## reaction 1/2 [NiCl2]2(g) + 5/4 Si2H6(g) → NiSi2(s) + 1/2 SiCl4(g) + 15/4 H2(g)
RPBE//rev-vdW-DF2 results
remark: this method missed its lab check, putting depositions too far uphill
E_elec(products) − E_elec(reactants): -3.11 eV
Δ_rG at 200 °C, p_i = 1 bar for every gas: -4.13 eV
Δ_rG at 300 °C, p_i = 1 bar for every gas: -4.32 eV
Δ_rG at 400 °C, p_i = 1 bar for every gas: -4.51 eV